Simulation summary

When AlNbO₄(001) (C2/m) covered by BaO(100) (Fm-3m) is calculated with r2SCAN+rVV10 with HSE06 band edges, the VBO (film − the substrate) is 2.06 eV and the CBO (film − the substrate) is 0.167 eV.
We ran r2SCAN+rVV10 on P6/mmm NbAu2(10-11) on P63mc AlN(10-10) and found that its shortest interatomic distance across the interface is 2.16 Å and its interfacial dipole is 0.618 eV.